DFT results

We ran HSE06 on r²SCAN geometries on an O atom (neighbours Ga at 1.89 Å (which has 4 O), Ga at 1.97 Å (4 O), In at 2.16 Å (4 O); 2.27 Å from the defect) at an O vacancy (charge +2; the missing O was bonded to 2 In and 1 Ga; nearest metals Ga at 2.1 Å, In at 2.4 Å, In at 2.8 Å, Ga at 3.5 Å and In at 3.8 Å) in InGaZnO4 (amorphous, quench rate = 270 K/ps) (remark: such values missed their lab check; a learned potential made the glass; includes a lasting rearrangement of the glass) and found that its quadrupole coupling C_Q of ¹⁷O is 3.68 MHz and its field-gradient asymmetry η is 0.50.
We ran LAK on r²SCAN geometries on an O atom (bonded to 5 In at 2.17 to 2.53 Å) in amorphous-phase In2O3 (defect-free, quenched sample 4) (remark: such values missed their lab check; a learned potential made the glass) and found that its quadrupole coupling C_Q of ¹⁷O is 2.02 MHz.
We ran r²SCAN on an O atom (neighbours Ga at 1.91 Å (which has 5 O), In at 2.09 Å (5 O), In at 2.35 Å (6 O), In at 2.40 Å (6 O); 2.88 Å from the defect) at an O vacancy (charge +2; the missing O was bonded to 2 In and 1 Ga; nearest metals In at 2.1 Å, Ga at 2.4 Å, In at 2.8 Å, In at 3.1 Å and In at 3.5 Å) in amorphous In-Ga-O with In:Ga = 3:1 (remark: such values missed their lab check; a learned potential made the glass; includes a lasting rearrangement of the glass; the sign means little, as η is near 1) and found that its quadrupole coupling C_Q of ¹⁷O is -2.66 MHz and its field-gradient asymmetry η is 0.94.
We ran r²SCAN on an O atom (of a hydroxyl; neighbours Ga at 1.96 Å (which has 4 O), Ga at 2.20 Å (5 O), In at 2.37 Å (5 O); H at 0.976 Å; 0.98 Å from the defect) at interstitial H (charge -1; as a hydroxyl; nearest metals Ga at 2.5 Å, Ga at 2.6 Å, In at 2.8 Å, Ga at 3.1 Å and Ga at 3.1 Å) in amorphous In-Ga-Zn oxide (In:Ga:Zn = 2:1:1) (remark: such values missed their lab check; a learned potential made the glass; it may ionize in a larger cell; metals trap two of the electrons, and in HSE06 such forms are almost never as stable as charge +1; includes a lasting rearrangement of the glass) and found that its quadrupole coupling C_Q of ¹⁷O is -6.17 MHz and its field-gradient asymmetry η is 0.04.